DFT results

crystal & symmetry & case & method & remark & result \\
\hline
AlCuLa$_{2}$ & P4/mmm, no. 123 & - & PET-OMAD-S (machine-learned potential) & doubtful: it relaxed to a cell whose proportions differ from the given one's by over 8% & stiffness matrix element C44 26.71 GPa; VRH Poisson's ratio 0.373 \\
AlCuPd$_{2}$ & P-6m2, no. 187 & under an applied pressure of 4 GPa & PBE & - & calculated bandgap energy 0.00 eV \\